Calculated properties

Crystal  Space group  System  Method  Remark  Formation energy from the elements [eV per atom]
SnPb3SeTe2S  #5  -  DFT (r2SCAN)  -  -0.50
In6Zr  #225  -  DFT (LDA)  -  -0.15
Co2La2O5  #55  -  DFT (r2SCAN)  -  -2.53
SnCdPb2Te4  #166  -  hybrid DFT (HSE06)  -  -0.40
Sc4Cu2AsPSe4  #21  -  DFT (r2SCAN)  -  -1.15
ZnCu2IrSc4  #166  -  DFT (LDA)  doubtful: it includes the strain energy of another functional's geometry  -0.49
ZrHfSr3O7  #107  -  DFT (PBEsol)  -  -3.33
Ga2Ti6C  #225  -  MACE-MPA-0 (machine-learned potential)  -  -0.51
PbCr  #4  -  MACE-MPA-0 (machine-learned potential)  doubtful  0.66
FeCo7  P-6m2  -  AM05  doubtful: it includes the strain energy of another functional's geometry  0.02
ULa6O12  #148  -  DFT (PBEsol)  -  -3.51
Ag2Te3  R-3m  -  rVV10  -  0.03
VMgBr6  #148  -  GAM  doubtful: it includes the strain energy of another functional's geometry  -0.83
GaAuBa  #62  -  DFT (r2SCAN)  -  -0.65
FeCo3Si2  Cm  Cm order with 38% unlike pairs  hybrid DFT (HSE06)  doubtful: it includes the strain energy of another functional's geometry  -0.31
ordered Hf0.5Ti0.5S1.5Se0.5  #8  -  rev-vdW-DF2  -  -1.49
WNb2ZrC4  #160  -  PET-OMAD-S (machine-learned potential)  -  -0.55
ZnSnPb2Te4  #6  -  DFT (r2SCAN)  -  -0.34
Co6MoTa  #187  -  MACE-MPA-0 (machine-learned potential)  -  -0.13
Fe4Al3  I4/mmm  -  DFT (r2SCAN)  -  -0.20
ordered Cs2.5Li0.5Sb0.5As0.5  #160  -  PET-OMat-S (machine-learned potential)  -  -0.38
B6NSb5  #25  -  DFT (LDA)  doubtful: it includes the strain energy of another functional's geometry  0.45
C2H6Te6  #14  -  rVV10  -  0.45
Ta2HfBaO8  #164  -  hybrid DFT (HSE06)  -  -3.17